near-interface Si-O bond in amorphous SiO2/β-Ga2O3(-201), 1.7 Å into the amorphous SiO2 from interface 1, total charge 0, reaction: Si-O + H2O → Si-OH + H-O | r2SCAN+rVV10 (remark: one path at one site in one model; the bonds that change differ from those named; not checked against measurements) | initial-state energy relative to the isolated neutral site and gas-phase H2O 0.35 eV | apparent activation energy relative to the separated neutral site and gas-phase H2O 0.42 eV | FS energy referenced to the separated reactants, neutral site and gas-phase H2O -0.68 eV